| compound | symmetry | case | method | remark | result |
|---|---|---|---|---|---|
| HfZrO4 | P-1 | Sc-for-Zr substitution, chemically ordered alloy | r²SCAN | - | number of unpaired electrons (q = +1) 0.0; number of unpaired electrons (q = 0) 1; number of unpaired electrons (q = -1) 0.0 |
| triclinic Ge4SeS3 | P-1 | Zr-for-Ge substitution, ordered alloy, Wyckoff position 2i with 2 S and 1 Se neighbors at an average distance of 2.48 Å | r²SCAN+rVV10 | the spin is unsure | number of unpaired electrons (q = +2) 0.0; number of unpaired electrons (q = +1) 1; m_loc(Zr), q = +1, PAW-sphere projection 0.54 μ_B |
| Pb2ZrTiO6 | R3m | Mn on Ti's site | r²SCAN | a lower state may be missing | number of unpaired electrons (q = +3) 0.0 |
| cubic Al8SbAs7 | F-43m | Rh-for-Al substitution, ordered-alloy host, Wyckoff position 16e, coordinated by 3 As and 1 Sb (mean bond length 2.49 Å) | r²SCAN | the spin is unsure | number of unpaired electrons (q = +2) 0.0; number of unpaired electrons (q = +1) 1; number of unpaired electrons (q = -1) 1; m_loc(Rh), q = +1, PAW-sphere projection 0.44 μ_B; m_loc(Rh), q = -1, PAW-sphere projection 0.51 μ_B |
| cubic InAl3As4 | P-43m | Cd-for-In substitution, chemically ordered alloy | r²SCAN | - | number of unpaired electrons (q = 0) 1; number of unpaired electrons (q = -1) 0.0; m_loc(Cd), q = 0, PAW-sphere projection 0.04 μ_B |
| Al7BN8 | Cm | Be on Al's site, an ordered alloy, on the 4b site with 4 N neighbours at a mean 1.90 Å | r²SCAN | - | number of unpaired electrons (q = +2) 1; number of unpaired electrons (q = +1) 0.0; number of unpaired electrons (q = -1) 0.0; m_loc(Be), q = +2, PAW-sphere projection 0.02 μ_B |
| Si2CN4 | Aea2 | interstitial Ta | r²SCAN | the spin is unsure; a lower state may be missing | number of unpaired electrons (q = +4) 1; number of unpaired electrons (q = +3) 0.0; number of unpaired electrons (q = +2) 1; number of unpaired electrons (q = +1) 0.0; number of unpaired electrons (q = 0) 1; number of unpaired electrons (q = -1) 0.0 |
| Aurivillius-phase SrBi2Ta2O9 | Cmc2_1 | Ir-for-Sr substitution | r²SCAN | the spin is unsure | number of unpaired electrons (q = +3) 0.0; number of unpaired electrons (q = +2) 1; number of unpaired electrons (q = +1) 0.0; number of unpaired electrons (q = -1) 0.0; m_loc(Ir), q = +2, PAW-sphere projection 0.64 μ_B |